Simulation summary

## Ca₂CdSb₂ (Pnma), (110) facet, 7.7 Å slab
r2SCAN results
specific surface energy: 0.81 J m⁻²

## Pt₂Mg₃ (C2/m)
HSE06 results
mean atomic volume: 18.5 Å³ per atom

## CaAg₆Al₆ (C2/m), neutral aluminum-site vacancy (site 2 of 2), cell size N_atoms = 26
PBEsol results
D(E) averaged from about 0.4 eV below to about 0.4 eV above EF: 0.319 states/eV per atom

## RbScS₂ (R3̄m), (112̄0) facet, 5.7 Å slab
LDA results
specific surface energy: 0.76 J m⁻²

## YbNi₂B₂C (I4/mmm), iron incorporated on the nickel sublattice, 25% Fe doping
r2SCAN results
remark: doubtful
a-axis lattice constant: 3.501 Å
c lattice constant: 10.33 Å
average distance from the dopant site to its 4 nearest neighbors: 2.000 Å
relative change in volume per atom: 0.036 %

## NbPd₂ (Immm), zinc incorporated on the palladium sublattice, 1 in every 18 substituted
PET-OMAD-S (machine-learned potential) results
substitutional energy: 0.37 eV

## Ti₆Rh₇Al₁₆ (Fm3̄m), neutral antisite rhodium on the titanium sublattice, supercell size: 29 atoms, reference: pure elements
r2SCAN+rVV10 results
ΔEf: -0.14 eV

## YFeB (P4/nmm), (100) facet, 3.5 Å slab
HSE06 results
remark: doubtful
WF: 3.76 eV

## NbW3Co4Ge4 (Pm)
SevenNet-0 (machine-learned potential) results
mean atomic volume: 13.8 Å³ per atom

## HfCoAl (P6̄2m)
PBEsol results
remark: without LO-TO splitting
highest Γ-point phonon frequency: 353 cm⁻¹

## Fe4Co3 (R-3m), (0001) surface, 17.0 Å film
r2SCAN results
largest single-site spin moment (m_max): 3.266 Bohr magnetons

## PdCo₂Ge₂ (P4/mbm), (100) facet, 10.2 Å slab
r2SCAN results
remark: doubtful
specific surface energy: 1.50 J m⁻²

## K₂SrZn₂S₄ (C2/m), antimony incorporated on the sulfur sublattice (3-fold site), 1 in every 24 substituted
HSEsol results
theoretical largest gap near EF: 1.604 eV
theoretical energy of the lowest unoccupied state relative to the highest occupied state: 1.032 eV
net μ_spin per cell: 1 Bohr magnetons
largest single-site spin moment (m_max): 0.345 Bohr magnetons

## RhCu₈ (I4/mmm)
r2SCAN results
D(E) averaged from about 0.4 eV below to about 0.4 eV above EF: 0.437 states/eV per atom

## Cu (R3̄m)
LDA results
D(E) averaged from about 0.2 eV below to about 0.2 eV above EF: 0.307 states/eV per atom
Fermi-surface average of vF: 10.03 10⁵ m/s

## Zr₂TiMoC₄ (R3m), neutral zirconium-site vacancy (site 2 of 2), supercell size: 32 atoms, reference: pure elements
MACE-MPA-0 (machine-learned potential) results
ΔEf: 6.64 eV

## mitrofanovite Pt3Te4 (R-3m), Rh substituting for Pt (next to 3 Pt and 3 Te), 8.33% Rh
r2SCAN results
D(E) averaged from about 0.4 eV below to about 0.4 eV above EF: 0.337 states/eV per atom

## Y₄IrTe₃ (Cmmm), neutral yttrium-site vacancy (next to 1 Ir and 5 Te), cell size N_atoms = 32
PBEsol results
D(E) averaged from about 0.4 eV below to about 0.4 eV above EF: 0.572 states/eV per atom

## ZrPt₄S₅Se₅ (Cm), 2D sheet, number of layers: 1
HISS+SOC results
theoretical band gap: 1.91 eV

## SrAgO₂ (C2/m)
r2SCAN results
a-axis lattice constant: 7.242 Å
unit cell dimension b: 9.522 Å
c lattice constant: 3.591 Å
mass density: 6.102 g/cc
mean nearest-neighbour distance: 2.175 Å
conventional unit cell angle β: 90.71 degrees

## Ti2Ta2AlC3 (P3m1), O substituting for C (site 4 of 6), 4.17% O
r2SCAN+SOC results
D(E) averaged from about 0.4 eV below to about 0.4 eV above EF: 0.297 states/eV per atom

## WV₂IrO₈ (Imm2)
vdW-DF-C09 results
D(E) averaged from about 0.4 eV below to about 0.4 eV above EF: 0.354 states/eV per atom
spin polarisation in the vicinity of the Fermi level: 55.31 %
largest single-site spin moment (m_max): 1.104 Bohr magnetons

## PtPdIn (C2/m), (010) facet, 4.1 Å slab
r2SCAN results
WF: 4.62 eV

## YAP (YAlO₃), lead incorporated on the yttrium sublattice, 1 in every 8 substituted
optB88-vdW results
remark: doubtful: it includes the strain energy of another functional's geometry
substitutional energy: 7.69 eV

## NbV₇W₆ (Pm)
PET-MAD-S 1.6 (machine-learned potential) results
transverse wave speed cT in a polycrystalline solid: 2.259 km s⁻¹
Debye temperature from elastic constants: 307.6 K

## Mg₆SeS₅ (Pm)
HSE06 results
harmonic mean of the directional hole effective masses: 0.821 m0
enthalpy of mixing ΔH_mix from the R3m end members MgSe and MgS: 4.727 meV per atom

## ordered Mg₀.₄Hg₀.₆Te₀.₆S₀.₂Se₀.₂ (C222₁)
r2SCAN results
CBM effective mass: 0.07 m0

## Si₂S₃ (R3̄)
r2SCAN+rVV10 results
harmonic mean of the directional hole effective masses: 0.692 m0

## Cu₅Si (P6̄2m)
LDA results
D(E) averaged from about 0.2 eV below to about 0.2 eV above EF: 0.315 states/eV per atom

## FePt₃ (P4/mmm), tin incorporated on the platinum sublattice (site 2 of 2), 1 in every 24 substituted
r2SCAN results
D(E) averaged from about 0.4 eV below to about 0.4 eV above EF: 0.660 states/eV per atom
spin polarisation in the vicinity of the Fermi level: 3.05 %
net μ_spin per cell: 0.359 Bohr magnetons
largest single-site spin moment (m_max): 3.636 Bohr magnetons

## Hf₄O, film with its surfaces parallel to the (010) planes, approximately 14 Å thick, with Sn on the outermost Hf sites
HSE12s results
theoretical band gap: 0.00 eV

## SrNi₄Cu₈ (I4/mmm)
optB88-vdW results
D(E) averaged from about 0.4 eV below to about 0.4 eV above EF: 0.623 states/eV per atom